{"formula": "zinc blende SiC", "case": "point defect Te_C, +2 charge state, 1 × 10²⁰ defects per cm³, excluding phonon scattering by free carriers", "xc": "PBEsol (partly with r²SCAN force constants) + T-matrix and Boltzmann transport", "remark": "the same calculation in r2SCAN missed its lab check on dopants that give free carriers; may not be converged in the phonon mesh", "κ_lat at 300 K with the defects modeled as pure mass disorder [W/(m·K)]": 175}